Pb(100) grown on V₂GaC(0001) by r2SCAN+rVV10 => work of separation 2.66 J/m², shortest distance across 2.76 Å, contact potential -1.05 eV
TeO₂(100) grown on Cs₂TeCl₆(100) by r2SCAN+rVV10 => work of separation 0.330 J/m², shortest distance across 2.91 Å, interface dipole 0.0554 eV
triclinic HfZrO₄(001) [baddeleyite (001)] grown on Ge₂Sb₂Te₅(0001) by r2SCAN+rVV10 => work of separation 0.344 J/m², shortest distance across 3.13 Å, interface dipole 0.238 eV
IrO₂(110) grown on ZnIn₂Te₄(100) by r2SCAN+rVV10 (remark: this method failed a lab check: work of separation) => work of separation 1.38 J/m²
SrIn₂P₂(101̄0) grown on AlGaAs₂(100) [zincblende (110)] by r2SCAN+rVV10 => work of separation 0.420 J/m², shortest distance across 2.74 Å, interface dipole -0.570 eV
Cmcm SrSn(010) on I-42d CdSiAs2(110) by r2SCAN+rVV10 (remark: this method failed a lab check: work of separation) => work of separation 0.875 J/m²
TaN(101̄0) (P6̄m2) grown on RuS₂(100) by r2SCAN+rVV10 (remark: this method failed a lab check: work of separation) => work of separation 0.646 J/m²
Mo(110) on LiCl(110) (rock salt structure) by r2SCAN+rVV10 (remark: this method failed a lab check: a work of adhesion's change between two substrates) => work of separation 0.750 J/m², work of adhesion (at most twice the metal's surface energy) 0.750 J/m², contact angle 141 degrees
ScPt₃(100) grown on PrOCl(001) by r2SCAN+rVV10 (remark: this method failed a lab check: work of separation) => work of separation 0.943 J/m²
TaAs₂(100) grown on YF₃(101) by r2SCAN+rVV10 (remark: this method failed a lab check: work of separation) => work of separation 0.607 J/m²
TaN(101̄0) (P6̄m2) grown on CuScO₂(101̄0) by r2SCAN+rVV10 (remark: this method failed a lab check: work of separation) => work of separation 0.749 J/m²
P63mc PbI2(0001) [4H polytype] on F-43m CdTe(111)A, fit 2 by r2SCAN+rVV10 => work of separation 0.244 J/m², shortest distance across 3.44 Å, interface dipole -0.353 eV
Al(111) grown on B₄C(010), fit 2 by r2SCAN+rVV10 (remark: this method failed a lab check: work of separation) => work of separation 3.34 J/m²
Fm-3m Pt(111) on I4/mmm Sr4P2O(101) by r2SCAN+rVV10 (remark: this method failed a lab check: work of separation) => work of separation 2.29 J/m²
Cr(110) on top of C-terminated tungsten carbide-type MoC(0001) by r2SCAN+rVV10 => work of separation 7.35 J/m², work of adhesion (at most twice the metal's surface energy) 6.27 J/m², contact angle 0 degrees, spacing 1.26 Å
CoSn₂(100) grown on monoclinic MoO₂(101̄) by r2SCAN+rVV10 => work of separation 0.979 J/m², shortest distance across 2.08 Å, contact potential -0.432 eV
NbAs₂(001) grown on Ga₂AsP(100) [zincblende (110)] by r2SCAN+rVV10 (remark: this method failed a lab check: work of separation) => work of separation 1.95 J/m²
Nd₂O₂Se(0001) grown on Ta₃N₅(001) by r2SCAN+rVV10 => work of separation 1.70 J/m², shortest distance across 2.02 Å, interface dipole -0.109 eV
Fd-3m MgRh2O4(111) on P63/mmc MoTe2(0001) by r2SCAN+rVV10 => work of separation 1.05 J/m², shortest distance across 2.54 Å, interface dipole -0.632 eV
Rh₂S₃(001) grown on BaSnO₃(110) by r2SCAN+rVV10 => work of separation 1.69 J/m², shortest distance across 2.10 Å, interface dipole 0.709 eV
P63/mmc Re(10-10) on F-43m BP(110), fit 2 by r2SCAN+rVV10 (remark: this method failed a lab check: work of separation) => work of separation 3.66 J/m²
Pnma ThS2(001) on R-3m Sb2Te3(0001) by r2SCAN+rVV10 => work of separation 0.498 J/m², shortest distance across 3.32 Å, interface dipole 0.350 eV
BaAgP(0001) grown on Li₂O(111) by r2SCAN+rVV10 => work of separation 0.760 J/m², shortest distance across 2.52 Å, interface dipole 0.900 eV
Sr₃P₂O₈(0001) grown on Mg₂Si(111) by r2SCAN+rVV10 => work of separation 0.627 J/m², shortest distance across 2.14 Å, interface dipole -2.27 eV